Computed values

compound & system & functional & remark & E_CBM - E(1+/2+) [eV] & E_CBM - E(0/1+) [eV] & E(1+/2+) - E_VBM [eV] & E(0/1+) - E_VBM [eV] \\
\hline
self-trapped holes (a peroxide at charge +2) in amorphous InGaZnO4 (cooled at 3 K/ps) & on atoms within a few Å of an O site at the top of the valence band, originally bonded to Ga at 1.86 Å, Zn at 1.88 Å, In at 2.10 Å, Zn at 2.15 Å & DFT-HSE06 & a learned potential made the glass; not checked against measurements, and a related check on crystals missed; a single hole may be bound too weakly; one site in one model & 0.93 & 2.15 & 1.66 & 0.44 \\